First-principles data

supported W_5 cluster on bare TiN(111), Ti-terminated, unreacted with the surface by RPBE (remark: the same calculation in r2SCAN+rVV10 missed its lab check; the slab's magnetism may be an artefact) => energy of the heaped or upright form less the flat-lying form 0.97 eV